Simulation summary

According to LDA, an I substitutional on Se in CeSeH (P6$_{3}$/mmc) (1 in every 8 substituted) has a total spin moment m$_{s}$ of the cell of 8.459 μ_B and a maximum spin magnetic moment on a single atom of 0.937 μ_B.

At the PBEsol level, a neutral C interstitial in Sc$_{2}$CoNiGa$_{10}$ (P4/mmm) (28-site supercell) shows a DOS within ~0.4 eV of E$_{F}$ of 0.339 states/eV per atom.